First-principles data

Calculations on OH⁻-induced Si–Si cleavage of SiH2(OH)-SiH(SiH3)2 in water (cluster model for Si) (direct reaction in 1 M etchant without forming an adduct, 3 extra explicit solvent waters) with r²SCAN-D4/SMD//B3LYP-D4 (remark: this method missed its lab check) yield a ΔG_RC relative to isolated reactants (T = 25 °C) of -20.2 kJ mol⁻¹, a first-step activation free energy measured from the separated reactants (Si–O formation with Si–Si scission and H transfer, 25 °C) of 47.2 kJ mol⁻¹, a Gibbs free energy of the intermediate (bond cleaved, new group on the central atom) relative to the separated reactants at 25 °C of -31.8 kJ mol⁻¹, a Gibbs free energy of the second transition state (H transfer) relative to the separated reactants at 25 °C of -31.8 kJ mol⁻¹ and a free energy of the product complex with respect to the isolated reactants at 25 °C of -92.7 kJ mol⁻¹.